NbV4Ni4P4 (space group I4/m) by PBE → energy of formation -0.74 eV per atom
monoclinic Ga₃AlSb₄ (space group No. 6) by PET-OMat-S (machine-learned potential) → volume 30.1 Å³ per atom
CdS, atomically thin sheet by WC → computed band gap 0.75 eV
Na2LiInF6 (space group Fm-3m) by PBEsol → volume 13.0 Å³ per atom
AuCuNiSn (space group Pmn21), +0.5% uniaxial strain along [001] by PBE → longest distance from Au to its first shell of neighbours 2.981 Å, mean transverse strain -0.204 %
monoclinic GeSi₂N₄ (space group No. 6), -3% (100) biaxial strain by GFN1-xTB (tight binding) → hole mass (harmonic mean over directions) 2.190 m_e, energy relative to the unstrained cell 20.99 meV/atom, mean in-plane stress, positive in tension -9.481 GPa
orthorhombic TbMo₂CrFe₉ (space group No. 44) by PBE → lattice constant a 4.741 Å, lattice constant b 8.497 Å, lattice constant c 8.559 Å
Pt2Ni3Ge2Si3 (space group P3m1), at 3 GPa by PBEsol → volume 14.7 Å³ per atom